Computed values

Formula; System; Functional; Remark; Result
substitutional hydrogen on an oxygen site, H_O, in amorphous indium silicon zinc oxide (In:Si:Zn = 3:1:2); site-averaged, Fermi level at the conduction band minimum (n-type limit), ½O2 and ½H2 references; HISS; "a learned potential made the glass; not checked against measurements; some of its traps are shallow in r2SCAN, and may ionise in a larger cell; at some sites another trap is over 1 eV lower"; formation energy (charge -1) 4.18 eV
interstitial oxygen near the interface between HfO2 and Si(001); 0.9 Å into the Si from interface 2, the lower (001) face of Si against HfO2, bonded to 2 Si at charge 0, bonded to 2 Si at charge -2, Fermi level at the VBM of Si, against O2 molecules; hybrid DFT (HSE06); "one site in one model; not checked against measurements"; formation energy (charge 0) -3.48 eV